Computed values

We ran DFT (r2SCAN) on neutral antisite Ba on the Na sublattice (11-fold site) in Na$_4$BaAs$_2$ (R-3m, no. 166) (28-atom host supercell) (remark: doubtful: the moment doesn't fit the electron count, so bands are partly filled on this k-mesh) and found that its calculated widest gap near the Fermi level is 1.026 eV and its calculated gap between filled and empty levels is 0.000 eV.